Simulation summary

Formula  Space group  Case  Functional  Result
Ti4BN2  Cmcm, #63  -  r²SCAN  plasma energy in r2SCAN 2.88 eV; resistivity at 300 K of a square wire 8 nm wide in r2SCAN 42.9 μΩ cm; phonon-limited resistivity at 77 K by Ziman's formula in r2SCAN 2.58 μΩ cm; Drude lifetime of the electrons at 300 K in r2SCAN 15.0 fs; rise of the phonon-limited resistivity with temperature at 300 K in r2SCAN 0.459 % per K; ratio of the highest to the lowest resistivity by direction in r2SCAN 1.80
HfRh3  Pm-3m  -  the bands' velocities (r2SCAN, with PBEsol's spin-orbit correction)  plasma energy in r2SCAN 6.03 eV
Ac3Cu2Ge4  C2/m, #12  -  the bands' velocities (r2SCAN, with PBEsol's spin-orbit correction)  plasma energy in r2SCAN 2.62 eV
Th2CuC2  I4/mmm, #139  spin-orbit: if heavy  the bands' velocities (r2SCAN, with PBEsol's spin-orbit correction)  plasma energy in r2SCAN 3.48 eV
Ta2AlC MAX phase  -  -  the bands' velocities (r2SCAN, with PBEsol's spin-orbit correction)  plasma energy in r2SCAN 4.85 eV
Hf4TiC5  I4/m, #87  -  the bands' velocities (r2SCAN, with PBEsol's spin-orbit correction)  plasma energy in r2SCAN 3.35 eV
Zr6CoAs2  P-62m, #189  -  r²SCAN  plasma energy in r2SCAN 3.25 eV; resistivity at 300 K of a square wire 8 nm wide in r2SCAN 35.6 μΩ cm; phonon-limited resistivity at 77 K by Ziman's formula in r2SCAN 9.96 μΩ cm; Drude lifetime of the electrons at 300 K 7.49 fs; rise of the phonon-limited resistivity with temperature at 300 K in r2SCAN 0.359 % per K; ratio of the highest to the lowest resistivity by direction in r2SCAN 3.89
C15 LaNi2  Fd-3m  -  r²SCAN  plasma energy in r2SCAN 3.68 eV; resistivity at 300 K of a square wire 8 nm wide in r2SCAN 41.9 μΩ cm; phonon-limited resistivity at 77 K by Ziman's formula 6.69 μΩ cm; Drude lifetime of the electrons at 300 K in r2SCAN 11.2 fs; rise of the phonon-limited resistivity with temperature at 300 K in r2SCAN 0.345 % per K; ratio of the highest to the lowest resistivity by direction in r2SCAN 1.00
In3GeO6  R-3, #148  -  r²SCAN  plasma energy in r2SCAN 3.54 eV; resistivity at 300 K of a square wire 8 nm wide in r2SCAN 59.6 μΩ cm; phonon-limited resistivity at 77 K by Ziman's formula in r2SCAN 1.56 μΩ cm; Drude lifetime of the electrons at 300 K in r2SCAN 17.6 fs; rise of the phonon-limited resistivity with temperature at 300 K in r2SCAN 0.462 % per K; ratio of the highest to the lowest resistivity by direction 1.08
Ca2Ir3Al9  Cmcm, #63  -  r²SCAN  plasma energy in r2SCAN 3.38 eV; resistivity at 300 K of a square wire 8 nm wide in r2SCAN 44.5 μΩ cm; phonon-limited resistivity at 77 K by Ziman's formula 4.73 μΩ cm; Drude lifetime of the electrons at 300 K in r2SCAN 12.3 fs; rise of the phonon-limited resistivity with temperature at 300 K in r2SCAN 0.381 % per K; ratio of the highest to the lowest resistivity by direction in r2SCAN 3.00
MgHfB4  P6/mmm, #191  -  r²SCAN  plasma energy in r2SCAN 4.88 eV; resistivity at 300 K of a square wire 8 nm wide in r2SCAN 22.1 μΩ cm; phonon-limited resistivity at 77 K by Ziman's formula in r2SCAN 0.46 μΩ cm; Drude lifetime of the electrons at 300 K in r2SCAN 28.2 fs; rise of the phonon-limited resistivity with temperature at 300 K in r2SCAN 0.549 % per K; ratio of the highest to the lowest resistivity by direction in r2SCAN 1.21
V2MoRu  Fm-3m  -  r²SCAN  plasma energy in r2SCAN 4.01 eV; resistivity at 300 K of a square wire 8 nm wide in r2SCAN 34.7 μΩ cm; phonon-limited resistivity at 77 K by Ziman's formula in r2SCAN 1.45 μΩ cm; Drude lifetime of the electrons at 300 K in r2SCAN 20.0 fs; rise of the phonon-limited resistivity with temperature at 300 K 0.393 % per K; ratio of the highest to the lowest resistivity by direction in r2SCAN 1.00
HoPt2Si  Pnma, #62  -  r²SCAN  plasma energy in r2SCAN 2.89 eV; resistivity at 300 K of a square wire 8 nm wide in r2SCAN 77.8 μΩ cm; phonon-limited resistivity at 77 K by Ziman's formula in r2SCAN 12.17 μΩ cm; Drude lifetime of the electrons at 300 K in r2SCAN 9.4 fs; rise of the phonon-limited resistivity with temperature at 300 K 0.356 % per K; ratio of the highest to the lowest resistivity by direction in r2SCAN 1.75
Nd5Bi4Te  I4/m, #87  -  r²SCAN  plasma energy in r2SCAN 3.03 eV; resistivity at 300 K of a square wire 8 nm wide in r2SCAN 52.3 μΩ cm; phonon-limited resistivity at 77 K by Ziman's formula in r2SCAN 5.72 μΩ cm; Drude lifetime of the electrons at 300 K in r2SCAN 18.5 fs; rise of the phonon-limited resistivity with temperature at 300 K in r2SCAN 0.346 % per K; ratio of the highest to the lowest resistivity by direction in r2SCAN 1.01
BaHg  Pm-3m, #221  -  the bands' velocities (r2SCAN, with PBEsol's spin-orbit correction)  plasma energy in r2SCAN 4.54 eV
PbTi3N2  P63/mmc, #194  -  the bands' velocities (r2SCAN, with PBEsol's spin-orbit correction)  plasma energy in r2SCAN 4.49 eV
Pd3Te4  C2/m, #12  -  r²SCAN  plasma energy in r2SCAN 4.08 eV; resistivity at 300 K of a square wire 8 nm wide in r2SCAN 45.8 μΩ cm; phonon-limited resistivity at 77 K by Ziman's formula in r2SCAN 7.64 μΩ cm; Drude lifetime of the electrons at 300 K 8.04 fs; rise of the phonon-limited resistivity with temperature at 300 K in r2SCAN 0.344 % per K; ratio of the highest to the lowest resistivity by direction in r2SCAN 1.48
Heusler ScCu2Ga  Fm-3m, #225  -  r²SCAN  plasma energy in r2SCAN 5.10 eV; resistivity at 300 K of a square wire 8 nm wide in r2SCAN 28.5 μΩ cm; phonon-limited resistivity at 77 K by Ziman's formula in r2SCAN 3.24 μΩ cm; Drude lifetime of the electrons at 300 K in r2SCAN 10.7 fs; rise of the phonon-limited resistivity with temperature at 300 K in r2SCAN 0.355 % per K; ratio of the highest to the lowest resistivity by direction in r2SCAN 1.00
Ho2Ir2Si  C2/c, #15  -  r²SCAN  plasma energy in r2SCAN 2.99 eV; resistivity at 300 K of a square wire 8 nm wide in r2SCAN 92.6 μΩ cm; phonon-limited resistivity at 77 K by Ziman's formula in r2SCAN 19.91 μΩ cm; Drude lifetime of the electrons at 300 K in r2SCAN 5.5 fs; rise of the phonon-limited resistivity with temperature at 300 K in r2SCAN 0.349 % per K; ratio of the highest to the lowest resistivity by direction in r2SCAN 2.38
C15 MgCu2  -  -  r²SCAN  plasma energy in r2SCAN 7.74 eV; resistivity at 300 K of a square wire 8 nm wide in r2SCAN 14.8 μΩ cm; phonon-limited resistivity at 77 K by Ziman's formula in r2SCAN 0.71 μΩ cm; Drude lifetime of the electrons at 300 K in r2SCAN 17.5 fs; rise of the phonon-limited resistivity with temperature at 300 K in r2SCAN 0.365 % per K; ratio of the highest to the lowest resistivity by direction in r2SCAN 1.00
NbW  Cmmm, #65  -  the bands' velocities (r2SCAN, with PBEsol's spin-orbit correction)  plasma energy in r2SCAN 7.84 eV
Zr5TiN6  C2/m, #12  -  r²SCAN  plasma energy in r2SCAN 7.67 eV; resistivity at 300 K of a square wire 8 nm wide in r2SCAN 29.2 μΩ cm; phonon-limited resistivity at 77 K by Ziman's formula in r2SCAN 2.08 μΩ cm; Drude lifetime of the electrons at 300 K in r2SCAN 4.2 fs; rise of the phonon-limited resistivity with temperature at 300 K in r2SCAN 0.413 % per K; ratio of the highest to the lowest resistivity by direction in r2SCAN 1.09
Zr6C3O2  C2/m  -  r²SCAN  plasma energy in r2SCAN 3.46 eV; resistivity at 300 K of a square wire 8 nm wide in r2SCAN 39.5 μΩ cm; phonon-limited resistivity at 77 K by Ziman's formula in r2SCAN 2.44 μΩ cm; Drude lifetime of the electrons at 300 K in r2SCAN 13.5 fs; rise of the phonon-limited resistivity with temperature at 300 K 0.439 % per K; ratio of the highest to the lowest resistivity by direction in r2SCAN 1.90
LiSn4Se5  I4/m, #87  -  the bands' velocities (r2SCAN, with PBEsol's spin-orbit correction)  plasma energy in r2SCAN 3.32 eV